With r²SCAN+rVV10, we obtain for an N atom (in C8H26N4Sn; bonded to H, 2 C and Sn) of reacted Sn(NMe2)4 (turned into C8H26N4Sn (with H2 from the slab, on O)) on α-quartz SiO2(0001) surface at a geminal hydroxyl coverage of 9.7 nm⁻² (surface concentration Γ = 0.70 nm⁻²) (remark: other products may be lower) a bonded N–H distance of 1.02 Å, a bonded N–C distance of 1.48 Å, a bonded N–Sn distance of 2.32 Å and a height above the topmost non-hydrogen atom of the adsorbate-free surface of 1.8 Å.